At the PBE level, Ti7Cr2Ni9 (P-3) shows a heat of formation of -0.28 eV per atom.
At the PBE level, monoclinic ordered Mg0.25Hg0.75S (Pm) (remark: doubtful: it includes the strain energy of another functional's geometry) shows a heat of formation of -0.44 eV per atom.
According to r2SCAN, hexagonal MoTaS2Se2 (P-6m2) (remark: doubtful: it includes the strain energy of another functional's geometry) has a heat of formation of -0.97 eV per atom.
At the MACE-MPA-0 (machine-learned potential) level, HgZn3Te4 (Cm) shows a heat of formation of -0.41 eV per atom.
According to PBEsol, cubic TiAs (titanium arsenide) (Fm-3m) has a heat of formation of -0.88 eV per atom. When TiAs (P63/mmc) is measured, the formation enthalpy is -149.7 kJ/mol.
At the PBE+U level, La3V5SiO14 (P1) shows a heat of formation of -3.06 eV per atom.
At the PBEsol level, cubic MnPd2Sb (Pm-3m) (remark: doubtful: it includes the strain energy of another functional's geometry) shows a heat of formation of -0.22 eV per atom.
According to PET-OMat-S (machine-learned potential), tetragonal NbNiCuAl (P4mm) has a heat of formation of -0.28 eV per atom.
At the PBE level, Ti3Co3Ge2Si (P-6) (remark: doubtful: it includes the strain energy of another functional's geometry) shows a heat of formation of -0.64 eV per atom.
According to SevenNet-0 (machine-learned potential), orthorhombic GeSb2SeTe3 (Imm2) has a heat of formation of -0.10 eV per atom.
According to RPBE, monoclinic GeZrO4 (Pc) (remark: doubtful: it includes the strain energy of another functional's geometry) has a heat of formation of -2.27 eV per atom.
At the PBE level, rhombohedral In2Pd3Ge (R-3m) shows a heat of formation of -0.37 eV per atom.
According to PBE+D3(BJ), ZnSnO2 (P4mm) has a heat of formation of -1.15 eV per atom.
At the SevenNet-l3i5 (machine-learned potential) level, tetragonal NaBiF2Br2 (P4mm) shows a heat of formation of -1.79 eV per atom.
According to r2SCAN+rVV10, Sr2BiTaO6 (Amm2) has a heat of formation of -2.62 eV per atom.
At the MACE-MPA-0 (machine-learned potential) level, trigonal ordered Cd0.5Zn0.5S0.375Te0.625 (P3m1) shows a heat of formation of -0.50 eV per atom.
According to PBEsol, rhombohedral Sc2LaAlO6 (R3) has a heat of formation of -3.46 eV per atom.
According to PBE, tetragonal LiBiO2 (P4mm) (remark: doubtful: it includes the strain energy of another functional's geometry) has a heat of formation of -1.40 eV per atom.
At the WC level, orthorhombic BaSO4 (barium sulfate) (Cmcm) (remark: doubtful: it includes the strain energy of another functional's geometry) shows a heat of formation of -2.30 eV per atom. Experimentally, BaSO4 (Pnma) has a formation enthalpy of -1465 kJ/mol, or -2.531 eV/atom (298.15 K).
At the LDA level, tetragonal ordered Hf0.5Zr0.5SiO4 (I-4m2) (remark: doubtful: it includes the strain energy of another functional's geometry) shows a heat of formation of -3.59 eV per atom.
According to PW91, tetragonal ordered Fe2Sb0.5P0.5 (P4mm) (remark: doubtful: it includes the strain energy of another functional's geometry) has a heat of formation of -0.05 eV per atom.
According to PBEsol, monoclinic ordered Ba0.5Ca0.5HfO3 (Pm) has a heat of formation of -3.43 eV per atom.
At the PBE level, RuCoNiGe6 (P3m1) (remark: doubtful: it includes the strain energy of another functional's geometry) shows a heat of formation of -0.11 eV per atom.
According to PBE, rhombohedral ordered GaP0.2As0.8 (R3m) has a heat of formation of -0.36 eV per atom.